Simulation summary

| Formula | Symmetry | Case | Theory | Remark | Result |
|---|---|---|---|---|---|
| SnCd3S3Te | R3m | in the unit cell of Cd3ZnS3Te | LC-ωPBE | without LO-TO splitting | top optical phonon 318 cm-1 |
| Ru2VZr | Fm-3m | - | HISS | - | density of states within about 0.2 eV of the Fermi level 0.508 states/eV per atom; mean Fermi velocity 4.338 10⁵ m/s |
| AuAgF6 | R-3 | - | DFT-PBEsol | - | volume 16.8 Å³/atom |
| WAlScO6 | P-31c | - | hybrid DFT (HSE06) | - | computed smallest direct gap 4.410 eV |
| zincblende HgSe | - | biaxial ε∥ = -2%, (111) plane | DFT (r2SCAN) | - | lowest optical phonon at the zone centre (negative if imaginary) 120.6 cm⁻¹ |
| Al2CO | P-4m2 | -2% biaxial strain in the (001) plane | hybrid DFT (HSE06) | - | computed smallest direct gap 2.096 eV |
| CsAlSe3 | Cc | -0.8% biaxial strain in the (001) plane | DFT (r2SCAN) | - | lowest optical phonon at the zone centre (negative if imaginary) 29.35 cm⁻¹ |
| KMgSbCl6 | P312 | - | hybrid DFT (HSE06) | - | computed band gap 4.29 eV |